Computed values

When the reaction CCTBA → Co2(CO)5(C6H10)* + CO (CCTBA = dicobalt hexacarbonyl tert-butylacetylene) at a full inhibitor layer of (dimethylamino)trimethylsilane (bound by SiMe3(NMe2) + H* → SiC3H9* + C2H7N; 2.8 per nm²), less one molecule per cell, on amorphous SiO2 with 4.1 OH per nm² (1.45 nm² cell, gas at 10 Pa) is calculated with transition-state theory on ωB97M-V//r²SCAN+rVV10 (remark: not checked against measurements; from a constrained structure, not a true saddle; its electronic state is in doubt; one patch of a glass that a learned potential made; the slab has a lower form; with estimated vibrations), the log10 of the net rate per site in s⁻¹ at 150 °C, ignoring competing reactions is -6.1, the log10 of the net rate per site in s⁻¹ at 250 °C, ignoring competing reactions is -5.1 and the log10 of the net rate per site in s⁻¹ at 350 °C, ignoring competing reactions is -4.3.
We ran transition-state theory on optB88-vdW//r²SCAN+rVV10 on the reaction HfCl4 → HfCl4* (between the inhibitors) at a full inhibitor layer of pinacolborane (bound by HBpin + H* → BC6H12O2* + H2; 3.3 per nm²), less one molecule per cell, on amorphous HfO₂ with 6.7 OH per 100 Å² of surface (1.19 nm² cell, gas at 10 Pa) (remark: not checked against measurements; from a constrained structure, not a true saddle; one patch of a glass that a learned potential made; the product can fall back, so it assumes a further step that takes 1 s; the top may be a constrained point on the way into the layer; with estimated vibrations) and found that its log10 of the net rate per site in s⁻¹ at 150 °C, ignoring competing reactions is 4.2, its log10 of the net rate per site in s⁻¹ at 250 °C, ignoring competing reactions is 2.6 and its log10 of the net rate per site in s⁻¹ at 350 °C, ignoring competing reactions is 0.1.
We ran transition-state theory on optB88-vdW//r²SCAN+rVV10 on bis(2,4-dimethylpentadienyl)ruthenium adsorbed on bare Cu(111) (1.48 nm² cell) (remark: not checked against measurements) and found that its Arrhenius Ea for molecular desorption at 250 °C is 0.95 eV, its lg(k_des/s⁻¹), molecular desorption, T = 150 °C is 5.8, its lg(k_des/s⁻¹), molecular desorption, T = 250 °C is 8.0, its lg(k_des/s⁻¹), molecular desorption, T = 350 °C is 9.5 and its lg(k_des/s⁻¹), molecular desorption, T = 450 °C is 10.5.
We ran transition-state theory on optB88-vdW//r²SCAN+rVV10 on the reaction [C5H7O2]* + Ru(cymene)(chd) → [C5H7O2]Ru(cymene)* + chd (Ru(cymene)(chd) = (1,3-cyclohexadiene)(p-cymene)ruthenium) at a full inhibitor layer of acetylacetone (enol) (bound by Hacac → C5H7O2* + ½ H2; 3.4 per nm²) on clean TiN(100) surface (1.78 nm² cell, gas at 10 Pa) (remark: not checked against measurements; from a constrained structure, not a true saddle; its electronic state is in doubt; with estimated vibrations) and found that its Arrhenius activation energy at 250 °C, relative to the adsorbed state is 5.46 eV and its log10 of the first-order rate constant for reaction of the adsorbed species, in s⁻¹, at 250 °C is -40.0.
We ran optB88-vdW//r²SCAN+rVV10 on HfCl4 adsorbed on a full inhibitor layer of octylphosphonic acid (bound by OctPO3H2 → PC8H18O3* + ½ H2; 5.7 per nm²), less one molecule per cell, on clean Ru(0001) (1.57 nm² cell) (remark: not checked against measurements; the adsorbed precursor has a lower state, perhaps behind a barrier; the reference layer relaxed to a lower form) and found that its molecular adsorption energy, E(surface + molecule) − E(surface) − E(molecule) is -0.74 eV.
We ran transition-state theory on optB88-vdW//r²SCAN+rVV10 on the reaction LaCp3 → C15H14La* + H* (by C-H scission; LaCp3 = tris(cyclopentadienyl)lanthanum) at a full inhibitor layer of aniline (bound by aniline → C6H6N* + ½ H2; 2.7 per nm²), less one molecule per cell, on clean W(110) (1.48 nm² cell, gas at 10 Pa) (remark: not checked against measurements; with estimated vibrations) and found that its Arrhenius activation energy at 250 °C, relative to the adsorbed state is 0.35 eV, its log10 of the first-order rate constant for reaction of the adsorbed species, in s⁻¹, at 250 °C is 9.7, its lg(k_rev/s⁻¹), T = 250 °C is 3.6 and its base-10 logarithm of the reactive sticking coefficient, 250 °C is 0.0.
When the reaction O-[C3H9Si]* + InMe3 → O-InMe2* + [C3H9Si]Me (InMe3 = trimethylindium) at a full inhibitor layer of (dimethylamino)trimethylsilane (bound by SiMe3(NMe2) + H* → SiC3H9* + C2H7N; 2.7 per nm²), less one molecule per cell, on amorphous Al2O3 with 7.2 OH per nm² (1.11 nm² cell) is calculated with r²SCAN+rVV10 (remark: one patch of a glass that a learned potential made; the slab has a lower form), the q_Bader of the reacting O atom at the transition state is -1.66 e, the q_Bader of the reacting Si atom at the transition state is 2.99 e, the q_Bader of the reacting In atom at the transition state is 1.39 e and the q_Bader of the reacting C atom at the transition state is -0.26 e.